free-standing (110)-oriented anatase TiO2 film (I41/amd, 12 cation layers thick), adsorbate density 3 H2O/25 Å² on each face
functional: r2SCAN+rVV10
remark: not checked against measurements; some molecules are loosely bound and turn easily; sensitive to the arrangement of H
ECN of cation layer 7 from the higher-vacuum-level face: 6.0
ECN of cation layer 8 from the higher-vacuum-level face: 6.0
ECN of cation layer 9 from the higher-vacuum-level face: 6.0
ECN of cation layer 10 from the higher-vacuum-level face: 6.0
ECN of cation layer 11 from the higher-vacuum-level face: 5.9
ECN of cation layer 12 from the higher-vacuum-level face: 5.4